Calculated properties

1. Nb2CSi (Pmmn): r²SCAN DOS within ~0.2 eV of EF 0.507 states/eV per atom
2. triclinic PtSSe (No. 2), P-1 order with 54% unlike pairs: LDA (VWN) (remark: doubtful: it includes the strain energy of another functional's geometry) relative energy vs. C2/m ordering -0.062 meV/atom